Within r2SCAN meta-GGA, the O_{i} defect in m-HfO2 (charge state -2, C1 symmetry) is found to have an interatomic distance d_O–Hf from the defect O, averaged over 2 adjacent Hf atoms of 2.092 angstrom and a net spin magnetic moment of 0 μB.